Computed values

Task: estimate the rev-vdW-DF2//r2SCAN+rVV10 result for the reaction Ru(EtCp)* + H2 → RuH* + EtCpH on amorphous WO3 with 4.1 OH per nm² (a model of tungsten's native oxide), carrying the product of O-H* + Ru(EtCp)(dmpd) → O-Ru(EtCp)* + Hdmpd (1.46 nm² cell) (remark: not checked against measurements; a lower path may exist; one patch of a glass that a learned potential made; the precursor's own reaction is doubtful).
Answer: reaction barrier from the adsorbed state 1.06 eV and transition-state level, with the zero of energy at the separated reactants 0.70 eV

Q: What does r2SCAN+rVV10 give for the reaction WF5* + H2 → WHF4* + HF on amorphous HfO₂ (6.7 OH per nm²) that has undergone O-H* + WF₆ → O-WF₅* + HF (A = 1.19 nm² per cell) (remark: not checked against measurements; one patch of a glass that a learned potential made; the precursor's own reaction is doubtful)?
A: The reaction barrier from the adsorbed state is 1.63 eV, the transition-state level, with the zero of energy at the separated reactants is 1.49 eV, the energy change of reaction from isolated reactants to adsorbed products is 0.32 eV, the net reaction energy with reactants and products at infinite separation is 0.79 eV and the E_des of the gaseous product is 0.46 eV.